First-principles data

compound	space group	case	functional	longest Sb–neighbour distance in the first coordination sphere [Å]	mean lateral strain ε_lat [%]
InGa₃P₂Sb₂	Cmm2, No. 35	uniaxially strained by +1.5% along [100]	r2SCAN meta-GGA	2.746	-0.350